1. amorphous In-Ga-Zn oxide (In:Ga:Zn = 3:2:1), O atom (bonded to 1 In and 2 Ga; 2.90 Å from the defect) at an O vacancy (charge +2; the missing O was bonded to 1 In and 2 Ga; nearest metals Ga at 1.7 Å, In at 2.3 Å, Ga at 2.9 Å, Ga at 3.0 Å and In at 3.5 Å): HSE06 on r2SCAN geometries (remark: such values missed their lab check; a learned potential made the glass) quadrupole coupling C_Q of ¹⁷O 5.29 MHz
2. InGaZnO₄ in a low-density amorphous state at 4.75 g/cm³, O atom (bonded to 2 In and 1 Zn; 3.13 Å from the defect) at an O vacancy with one H 3.0 Å away (charge -1; as H on metal; the missing O was bonded to 2 In and 1 Zn; the metals nearest to the vacant site are In at 1.4 Å, In at 2.4 Å, Zn at 2.6 Å, Ga at 3.1 Å and In at 3.7 Å): r2SCAN meta-GGA (remark: not checked against measurements; a learned potential made the glass; metals trap two of the electrons, and in HSE06 such forms are almost never as stable as charge +1; without the cell's charged background, about 0.2 eV higher per unit of positive charge; with the core hole its sign may differ) initial-state O 1s binding-energy shift (relative to its element's mean in the defect-free film) -0.73 eV, initial-state O 1s binding-energy shift (relative to the same atom without the defect) -0.36 eV
3. reaction Ti(N(CH3)2)2(NH3)(Cp)* → Ti(HN(CH3)2)(N(CH3)2)(NH2)(Cp)* on N/Ti-terminated TiN(100): r2SCAN+rVV10//rev-vdW-DF2 (remark: this method puts whole depositions too far uphill) reaction energy (each species adsorbed separately) -0.19 eV
4. one Ir interstitial in carbon-doped oxide (SiCOH) with a methyl-to-Si ratio of 1/3, charge q = +2, E_F − E_VBM = E_g/2, mean of the per-cell minimum-energy sites: PBEsol on r2SCAN geometries (remark: not checked against measurements; the glass is a bond-switching model) solution energy (against bulk Ir) 8.22 eV, solution energy (against a free Ir atom) -0.16 eV
5. a-GaZnO (Ga:Zn = 2:1), O atom (bonded to 2 Ga and 1 Zn; 2.99 Å from the defect) at interstitial H (charge -1; as H on metal; nearest metals Ga at 1.6 Å, Zn at 2.5 Å, Zn at 3.0 Å, Zn at 3.1 Å and Zn at 3.2 Å): r2SCAN meta-GGA (remark: such values missed their lab check; a learned potential made the glass; usually not the lowest form at this charge) quadrupole coupling C_Q of ¹⁷O 5.80 MHz, field-gradient asymmetry η 0.54
6. magnesium monoxide, Ti–Na defect pair (Ti_Mg–Na_Mg), charge 0, spin 1/2, about Cs symmetry, nucleus: O with 1 Ti at 2.10 Å and 5 Mg at 2.12 to 2.13 Å, 2.1 Å from the atom with the most spin, mean of 2 alike: PBEsol on HSE06 geometries isotropic ¹⁷O hyperfine coupling a 2.09 MHz, axial ¹⁷O hyperfine coupling b (A∥ = a + 2b) -4.30 MHz, quadrupole coupling eQVzz/h of ¹⁷O 0.86 MHz, net spin on the atom (in its Voronoi cell) 0.032 electrons
7. gallium mononitride, W incorporated on the Ga sublattice (W_Ga), charge +2, spin 1/2, about Cs symmetry, nucleus: W with 4 N at 1.91 to 1.94 Å, part of the defect and with the most spin: r2SCAN on HSE06 geometries (remark: transition-metal guests' couplings missed their lab check; the orbital term is left out, and may be large; the isotropic part lacks core polarization; in a test radical the isotropic part was over 25% off the all-electron value) axial ¹⁸³W hyperfine coupling b (A∥ = a + 2b) 23.9 MHz
8. Si DB backed by three O atoms near the Si₀.₅Ge₀.₅(001)/SiO₂ interface, Si₀.₅Ge₀.₅ strained to Si, 3.6 Å into the amorphous SiO2 from interface 2, total charge 0, reaction: Si-H + H′2 → Si-H′ + HH′: r2SCAN + harmonic transition-state theory (remark: one path at one site in one model; an end point may not be fully relaxed; the path dips below its end; only H's modes are counted; no tunnelling; the same calculation in HSE06 missed its lab check) kinetic isotope effect on the reverse rate, hydrogen over deuterium (at 125 °C) 1.8, kinetic isotope effect on the reverse rate, hydrogen over deuterium (at 400 °C) 1.9
9. the gas-phase addition CrO2Cl2 + HI → CrO(OH)Cl2I: ωB97X-D3(BJ) (remark: hybrids probably favor this open-shell state too much) reaction entropy at 298 K and 1 bar -121.0 J/(mol K), zero-point contribution to the reaction enthalpy 13.7 kJ/mol
10. monoclinic ZrO2 [P21/c], C on O's site next to Ca on Zr's site, charge -1, spin 1/2, on the O site with 3 Zr at a mean 2.09 Å, about C1 symmetry, nucleus: O with 3 Zr at 2.04 to 2.16 Å, 2.74 Å from the atom with the most spin: r2SCAN on HSE06 geometries (remark: in a test radical the isotropic part was over 25% off the all-electron value) isotropic ¹⁷O hyperfine coupling a -10.4 MHz, axial ¹⁷O hyperfine coupling b (A∥ = a + 2b) -4.07 MHz
11. antipolar orthorhombic (Pbca) ZrO2 with Si on 6.25% of the cation sites and Ce on 6.25% of the cation sites, stress-free, one quasi-random Zr28Si2Ce2O64 cell: DFT (PBEsol) (remark: not checked against measurements) energy relative to the polar Pca21 phase 8.2 meV per formula unit
12. single Rh_ad on Si(111) with all top-layer Si atoms singly F-terminated: r2SCAN+rVV10 (remark: the adatom is metastable, as it's lower once it enters or rearranges the surface; it lies within the top layers, so is no ordinary adatom; may depend on the cell and k-mesh; an idealized termination) height above the clean surface's outermost atom (at its lowest site) -2.13 Å
13. hydroxylated wurtzite ZnO(0001), with 5.6 bridging OH per nm², reaction O-InMe(dmp)* + H2O → O-In(OH)(dmp)* + CH4 (co-reactant's ligand exchange; following O-H* + InMe2(dmp) → O-InMe(dmp)* + CH4; the grafted In is bonded to one O and one OH of the surface; dmp = 3-dimethylaminopropyl), 1.08 nm² cell: rev-vdW-DF2//r2SCAN+rVV10 (remark: not checked against measurements; the polar slab has an unscreened field; the reference surface relaxed to a lower form) adsorption energy before reaction (negative if bound) -0.96 eV, reaction energy (from the separated reactants to the separated products, at the best site found) -0.89 eV
14. Be at the Mo Σ3 (111) symmetric tilt GB with [11̄0] tilt axis (bcc), A = 0.69 nm² per solute: RPBE (remark: only its sign in r2SCAN was checked against measurements) Rice-Wang change in the work of separation per solute atom (negative if embrittling) (solute at its most stable site on either fracture surface) 0.38 eV
15. F-43m ZnSe containing 3.4×10²⁰ cm⁻³ of P_Se defects (1.56% of Se sites), periodic charge-neutral doping, pristine r2SCAN lattice constants, SOC not included: TASK on r2SCAN geometries (remark: not checked against measurements) Fermi level below the valence band edge 0.079 eV, Fermi level below the conduction band edge 2.824 eV
16. tungsten(IV) sulfide [P6₃/mmc], 2H, relaxed (pure) shear in the (101̄0)[1̄21̄0] system: r2SCAN+rVV10 (remark: past the first instability in r2SCAN+rVV10) true shear stress (at 14% shear strain) 11.5 GPa, true shear stress (at 17.5% shear strain) 12.9 GPa, true shear stress (at 21% shear strain) 13.4 GPa, true shear stress (at 24.5% shear strain) 13.3 GPa, true shear stress (at 28% shear strain) 12.5 GPa